First-principles data

compound & symmetry & case & method & remark & result \\
\hline
NaHClBr & Cm & +0.75% biaxial strain in the (100) plane & r2SCAN & - & lowest Γ-point phonon frequency excluding acoustic modes (imaginary reported as negative) 71.60 1/cm; mean clamped-ion dielectric constant 2.438; long-wavelength index of refraction (isotropic average) 1.561 \\
GeSi$_3$ & P$\bar{6}$m2 & - & PBEsol & - & lowest Γ-point phonon frequency excluding acoustic modes (imaginary reported as negative) 66.00 1/cm \\
CuAlCOCl4 & P-1 & +1% uniaxial strain along [100], other dimensions held & PET-OMat-S+D3(BJ) (machine-learned potential) & - & lowest Γ-point phonon frequency excluding acoustic modes (imaginary reported as negative) 25.60 1/cm \\
TiTa$_2$Mo & F$\bar{4}$3m & - & PET-OMat-S (machine-learned potential) & - & lowest Γ-point phonon frequency excluding acoustic modes (imaginary reported as negative) 112.1 1/cm \\
MnPd$_2$PtO$_6$ & Cmmm & +0.75% equibiaxial strain in (001) & PBEsol & doubtful & lowest Γ-point phonon frequency excluding acoustic modes (imaginary reported as negative) -81.95 1/cm \\
MgPd$_3$Pt$_2$ & P$\bar{3}$m1 & at the lattice parameters of MgPd$_3$Ag$_2$ & EAM (force field) & - & lowest Γ-point phonon frequency excluding acoustic modes (imaginary reported as negative) 61.22 1/cm \\
Sr$_2$CuZn & R3m & - & AM05 & - & lowest Γ-point phonon frequency excluding acoustic modes (imaginary reported as negative) 67.35 1/cm \\
V$_3$Mo$_5$ & P4/mmm & - & HSE06 & - & lowest Γ-point phonon frequency excluding acoustic modes (imaginary reported as negative) 64.68 1/cm \\
Cd$_3$Se$_2$Te & C222 & - & r2SCAN & - & lowest Γ-point phonon frequency excluding acoustic modes (imaginary reported as negative) 37.31 1/cm; directionally averaged lattice thermal conductivity κ$_L$ at 300 K 4.226 W/(m K); average κ$_L$ at 300 K (isotopically pure) 4.270 W/(m K) \\
Rb2PdOSe & Imm2 & - & PET-OMat-S (machine-learned potential) & - & lowest Γ-point phonon frequency excluding acoustic modes (imaginary reported as negative) 44.49 1/cm \\
AgTi$_{2}$ZrN & P4/mmm, No. 123 & -1% uniaxial strain along [110] & r2SCAN & - & lowest Γ-point phonon frequency excluding acoustic modes (imaginary reported as negative) 120.7 1/cm \\
Rb4Br2IClF4 & Amm2 & on the lattice of Cs4Br2IClF4 & PBEsol & - & lowest Γ-point phonon frequency excluding acoustic modes (imaginary reported as negative) -47.87 1/cm; mean clamped-ion dielectric constant 2.605; long-wavelength index of refraction (isotropic average) 1.614 \\
D019 MoCo3 & P63/mmc & - & PET-OMat-S (machine-learned potential) & - & lowest Γ-point phonon frequency excluding acoustic modes (imaginary reported as negative) 131.2 1/cm \\
BiCuO2 & P63/mmc & - & PBEsol & - & lowest Γ-point phonon frequency excluding acoustic modes (imaginary reported as negative) 19.78 1/cm \\
Y$_3$ScAu$_4$ & P4/mmm & - & PET-OMat-S (machine-learned potential) & - & lowest Γ-point phonon frequency excluding acoustic modes (imaginary reported as negative) 34.87 1/cm \\
CdZn$_3$Se$_4$ & R3m & - & r2SCAN & - & lowest Γ-point phonon frequency excluding acoustic modes (imaginary reported as negative) 33.62 1/cm \\